Calculated properties

gas-phase ligand-exchange reaction SiHCl3 + SiF4 → SiHCl2F + SiClF3 | ωB97X-D3(BJ) | distance between the newly bonded Si and F atoms in the first product 1.59 Å | Mayer bond order of the first product's new silicon–fluorine bond 1.15 | q_Si (Hirshfeld, product 1) 0.43 e | length of the newly formed Si–Cl bond in the second product 2.00 Å | Mayer bond order of the new Si-Cl bond in the second product 1.28 | Hirshfeld charge on Si in the second product 0.59 e
transition state for conversion of SiFI3 and HI into SiI4 and HF by homogeneous vapor-phase protonolysis, singlet PES | ωB97X-D3(BJ) | d(Si–F) of the breaking bond 1.90 Å | MBO of the breaking Si–F bond 0.59 | d(H–I) of the breaking bond 2.00 Å | MBO of the breaking H–I bond 0.38 | length of the forming Si–I bond 2.76 Å | Mayer's bond order for the nascent silicon-iodine bond 0.70